Simulation summary

Q: What does DFT-r2SCAN give for a gallium dangling bond back-bonded to three nitrogen atoms near the interface of Si3N4 on polar Al0.25Ga0.75N faces (0.6 Å into the Al0.25Ga0.75N from interface 1, the metal face, (0001), of Al0.25Ga0.75N against Si3N4, total charge 0, reaction: Ga• + H2 → Ga-H + H) (remark: one path at one site in one model; the released atom ends up bonded, not free; an end point may not be fully relaxed; more than one step, with one saddle converged; not checked against measurements)?
A: The apparent reaction barrier measured from the isolated neutral dangling bond and gaseous H2 is 1.01 eV.

Q: What does r2SCAN+rVV10 give for an N dangling bond (backed by three Ga) near the interface of Si3N4 on the polar faces of GaN (0.8 Å into the GaN from interface 2, the N face, (000-1), of GaN against Si3N4, total charge 0, reaction: N• + H2 → N-H + H) (remark: one path at one site in one model; the released atom ends up bonded, not free; not checked against measurements)?
A: The apparent reaction barrier measured from the isolated neutral dangling bond and gaseous H2 is 0.24 eV and the reaction energy at infinite separation of reactants and products is -0.14 eV.